First-principles data

the reaction HCOOH* → CHOH* + O* on Mo(110) precovered with 1.7 C6H6 per nm² (1.75 nm² cell) was studied in harmonic transition-state theory on rev-vdW-DF2 (remark: this method missed its lab check on clean surfaces' barriers; the barrier may be too high, as the path starts above the reactants' lowest state), where its log10 of the forward rate constant in s⁻¹ (200 °C) equals 9.1, its log10 of the forward rate constant in s⁻¹ (300 °C) equals 10.0, its log10 of the forward rate constant in s⁻¹ (400 °C) equals 10.5 and its log10 of the backward rate constant in s⁻¹ (300 °C, per site at unit coverages) equals -0.5.
the reaction TiCpCl3* → TiCpCl2* + Cl* on Si/Ti-terminated C54-TiSi2(131) (axes a < b < c) was studied in harmonic transition-state theory on r²SCAN+rVV10//rev-vdW-DF2 (remark: the same calculation in rev-vdW-DF2 missed its lab check on barriers; the barrier may be too low, as DFT didn't follow the whole path; it probably has a faster way to split), where its log10 of the forward rate constant in s⁻¹ (200 °C) equals 12.3, its log10 of the forward rate constant in s⁻¹ (300 °C) equals 12.3, its log10 of the forward rate constant in s⁻¹ (400 °C) equals 12.3, its log10 of the backward rate constant in s⁻¹ (300 °C, per site at unit coverages) equals -1.7 and its log10 of the reaction probability per collision from the gas (300 °C) equals 0.0.
Within harmonic transition-state theory on optB88-vdW//rev-vdW-DF2, the elementary step (CH₃)₂NNH₂* → CH₃N(CH₂)NH₂* + H* on the Ru(0001) surface precovered by 1.9 chd nm⁻² (1.59 nm² cell, chd: 1,3-cyclohexadiene) (remark: the same calculation in rev-vdW-DF2 missed its lab check on clean surfaces' barriers; may be too fast, as any rise to the separated fragments isn't counted) is found to have a log10 of the forward rate constant in s⁻¹ (200 °C) of 7.1, a log10 of the forward rate constant in s⁻¹ (300 °C) of 8.0 and a log10 of the forward rate constant in s⁻¹ (400 °C) of 8.7.
Within harmonic transition-state theory on RPBE//rev-vdW-DF2, the reaction Ir(acac)(CO)2* → Ir(CH3C(O)CC(CH3)O)(CO)2* + H* on Ir(111) precovered with 15.5 Zn per nm² (1.61 nm² cell, acac: acetylacetonate) (remark: may be too fast, as any rise to the separated fragments isn't counted; the reactant is unbound in this method, so this means little) is found to have a log10 of the forward rate constant in s⁻¹ (200 °C) of -25.6, a log10 of the forward rate constant in s⁻¹ (300 °C) of -19.0 and a log10 of the forward rate constant in s⁻¹ (400 °C) of -14.4.
the reaction CF3C(O)CC(CF)O* → CF3C(O)CCO* + CF* on Rh(100) was studied in harmonic transition-state theory on RPBE//rev-vdW-DF2, where its log10 of the forward rate constant in s⁻¹ (200 °C) equals 5.0, its log10 of the forward rate constant in s⁻¹ (300 °C) equals 6.5, its log10 of the forward rate constant in s⁻¹ (400 °C) equals 7.7 and its log10 of the backward rate constant in s⁻¹ (300 °C, per site at unit coverages) equals 1.1.
dissociation of adsorbed CHOH into COH* and H* on Al-terminated NiAl(100) was studied in harmonic transition-state theory on rev-vdW-DF2 (remark: this method missed its lab check on barriers), where its log10 of the forward rate constant in s⁻¹ (200 °C) equals 0.5, its log10 of the forward rate constant in s⁻¹ (300 °C) equals 2.8, its log10 of the forward rate constant in s⁻¹ (400 °C) equals 4.5 and its log10 of the backward rate constant in s⁻¹ (300 °C, per site at unit coverages) equals 3.7.
the reaction Co(tmeda)Cl2* → Co(tmeda)Cl* + Cl* on Si-terminated CoSi2(111) precovered with 5.4 CH3 per nm² (1.49 nm² cell, tmeda: tetramethylethylenediamine) was studied in harmonic transition-state theory on optB88-vdW//rev-vdW-DF2 (remark: the same calculation in rev-vdW-DF2 missed its lab check on clean surfaces' barriers; the surface itself rearranges; the barrier may be too low, as DFT didn't follow the whole path; may be too fast, as any rise to the separated fragments isn't counted), where its log10 of the forward rate constant in s⁻¹ (200 °C) equals 11.8, its log10 of the forward rate constant in s⁻¹ (300 °C) equals 11.9 and its log10 of the forward rate constant in s⁻¹ (400 °C) equals 12.0.
Within harmonic transition-state theory on optB88-vdW//rev-vdW-DF2, the elementary step C₂H₅* → C₂H₄* + H* at the Hf/N-terminated (100) surface of HfN (remark: the same calculation in rev-vdW-DF2 missed its lab check on barriers) is found to have a log10 of the forward rate constant in s⁻¹ (200 °C) of 2.7, a log10 of the forward rate constant in s⁻¹ (300 °C) of 4.6, a log10 of the forward rate constant in s⁻¹ (400 °C) of 5.9 and a log10 of the backward rate constant in s⁻¹ (300 °C, per site at unit coverages) of 5.4.
Within harmonic transition-state theory on r²SCAN+rVV10//rev-vdW-DF2, the reaction Al(N(CH3)2)3* → Al(N(CH3)2)2* + N(CH3)2* on Al-terminated θ-CuAl2(001) precovered with 2.2 Me-amd per nm² (1.83 nm² cell, Me-amd: N,N'-dimethylacetamidinate) (remark: the same calculation in rev-vdW-DF2 missed its lab check on clean surfaces' barriers; the layer rearranges into a higher form than its reference, and a lower one may exist; the layer has a lower arrangement that the search missed; may be too fast, as any rise to the separated fragments isn't counted) is found to have a log10 of the forward rate constant in s⁻¹ (200 °C) of -1.1, a log10 of the forward rate constant in s⁻¹ (300 °C) of 1.4 and a log10 of the forward rate constant in s⁻¹ (400 °C) of 3.2.
Within harmonic transition-state theory on r²SCAN+rVV10//rev-vdW-DF2, the reaction Al(C2H5)2(Cp)* → Al(C₂H₅)₂* + (Cp)* on Al/Ru-terminated RuAl(110) (remark: the same calculation in rev-vdW-DF2 missed its lab check on barriers; an adsorbate's ring lies on the surface, and has nearly left its metal; the slab's lower magnetic state isn't used) is found to have a log10 of the forward rate constant in s⁻¹ (200 °C) of 10.7, a log10 of the forward rate constant in s⁻¹ (300 °C) of 11.3 and a log10 of the forward rate constant in s⁻¹ (400 °C) of 11.7.